DFT results

| Compound | Space group | Method | Interband imaginary permittivity ε″ at 3 eV | Interband imaginary permittivity ε″ at 5 eV |
|---|---|---|---|---|
| Sr2MgGeN | P4/mmm | r²SCAN | 10 | 5.1 |